formula; symmetry; system; functional; remark; result
Rh₅Ta₃; Cmmm; -; DFT (PBEsol); -; "near-Fermi-level density of states (DOS, window half-width ≈ 0.2 eV) 0.828 states/eV per atom; polycrystalline shear modulus in the Voigt-Reuss-Hill approximation 101.9 GPa; Hill-averaged Young's modulus 270.8 GPa; isotropic Poisson ratio (VRH) 0.329; polycrystalline longitudinal sound velocity 5.217 km s⁻¹; polycrystalline transverse sound velocity 2.635 km s⁻¹"
PdRuGe₂; P4/mmm; -; r2SCAN meta-GGA; -; average volume per atom 14.6 Å³ per atom
SrBa₂SeO₆; Fm3̄m; on the lattice of Ba2CaSeO6; evGW0@PBEsol; -; calculated energy gap 5.77 eV
CdMg₃O₄; P6̄m2; -; HSE06+BSE; -; "E_B of the lowest-lying direct exciton 0.499 eV; lowest dipole-allowed exciton energy 2.657 eV; BSE refractive index at 589 nm 1.971"
MnFePtAl; F-43m; -; r2SCAN meta-GGA; doubtful: the run may have ended in a false, metastable or unconverged electronic or spin state; lowest optical phonon frequency at Γ (imaginary shown as negative) -275.6 cm^-1
Ru₂HfSi₂; I4/mmm; on the lattice of HfNi2Si2; r2SCAN meta-GGA; -; c-axis resistivity–mean free path product 6.690 10⁻¹⁶ Ω m²
La3YCo4; Imm2; -; DFT (PBEsol); -; "near-Fermi-level density of states (DOS, window half-width ≈ 0.4 eV) 0.784 states/eV per atom; electron spin polarization in an energy window around E_F -5.52 %; polycrystalline shear modulus in the Voigt-Reuss-Hill approximation 22.81 GPa; Hill-averaged Young's modulus 62.43 GPa; maximum zone-centre phonon frequency ω_max of the modelled cell 292.5 cm^-1; maximum site-projected spin moment 0.705 Bohr magnetons"
AlGa₄P₃As₂; R3m; +3% biaxial strain in the (10-10) plane; r2SCAN meta-GGA; doubtful; "average high-frequency dielectric constant 10.02; orientationally averaged refractive index in the long-wavelength limit 3.165"
Ag₄Rh; I4/m; +1.2% uniaxial strain along [001]; HSE06 hybrid DFT; without LO-TO splitting; highest Γ-point phonon frequency 167 cm^-1
η-Sn₄Au; Ccce; +1.6% biaxial strain in the (010) plane; r²SCAN+SOC; -; "near-Fermi-level density of states (DOS, window half-width ≈ 0.2 eV) 0.426 states/eV per atom; strain-induced change in total energy 2.752 meV/atom; direction-averaged in-plane stress σ_ip (positive for tension) 1.083 GPa"
ScCsS₂; R3̄m; -; HSE06 hybrid DFT; -; calculated minimum vertical band gap 3.493 eV
AlZnTa₂; Amm2; +1% biaxial strain in the (001) plane; r2SCAN meta-GGA; -; calculated energy gap 0.00 eV